DFT results

Crystal	System	Theory	Result
gaseous WCl3Br	name: bromotrichlorotungsten	ωB97M-V//ωB97X-D3(BJ)	W 5d character of the vertically ionized orbital 62 %; Cl 3p character of the vertically ionized orbital 25 %; Br 4p character of the vertically ionized orbital 10 %; rms radius of the orbital vacated by ionization without geometry relaxation 1.8 angstrom
gaseous WBr3	name: tungsten tribromide	ωB97M-V//ωB97X-D3(BJ)	W 5d character of the vertically ionized orbital 71 %; Br 4p character of the vertically ionized orbital 27 %; rms radius of the orbital vacated by ionization without geometry relaxation 1.7 angstrom
gaseous WI	name: tungsten monoiodide	ωB97M-V//ωB97X-D3(BJ)	W 5d character of the vertically ionized orbital 70 %; I 5p character of the vertically ionized orbital 28 %; rms radius of the orbital vacated by ionization without geometry relaxation 1.8 angstrom
gaseous WCp2	name: bis(cyclopentadienyl)tungsten	ωB97M-V//ωB97X-D3(BJ)	W 5d character of the vertically ionized orbital 75 %; C 2p character of the vertically ionized orbital 24 %; rms radius of the orbital vacated by ionization without geometry relaxation 1.7 angstrom